DFT results

AsIn3Sb2 [I4/mmm], under uniaxial strain of +1.6% in the [110] direction, other dimensions fixed / MS-PBEl / DOS near E_F (about ±0.2 eV) 0.572 states/eV per atom
Ir5W [Amm2], biaxial ε_∥ = -2.4%, (100) plane / DFT-r2SCAN / DOS near E_F (about ±0.2 eV) 0.780 states/eV per atom / energy relative to the unstrained structure 40.71 meV/atom / mean biaxial stress (tension positive) -19.67 GPa
VMnIrNi [Pmmm], on the lattice of VMnIrRh / N12 (remark: doubtful) / DOS near E_F (about ±0.2 eV) 1.041 states/eV per atom / average electron speed at the Fermi level 2.747 10⁵ m/s / DOS spin polarization near E_F -4.64 % / largest local magnetic moment (spin contribution) 2.474 Bohr magnetons
HfSn2 [Cmcm], [001], [010] shear strain component = +1.5% / WC / DOS near E_F (about ±0.2 eV) 0.380 states/eV per atom